RPBE gives Ru substituting for Si at the Σ11 (113)[1-10] symmetric tilt grain boundary in fluorite CoSi2 (1.07 solute atoms per nm²) (remark: not checked against measurements) a ΔE_seg, most stable site, referenced to the like site in bulk CoSi2 (negative for binding) of -1.00 eV.